Simulation summary

Q: What does r²SCAN and r²SCAN+rVV10 give for BiTeSe (C2/m)?
A: The high-frequency relative permittivity is 19.1, the ionic part of the relative permittivity is 33.1, the n is 4.37, the optical birefringence is 0.901, the reflectivity below the band gap is 0.394 and the αe is 19.1 Å³ per formula unit.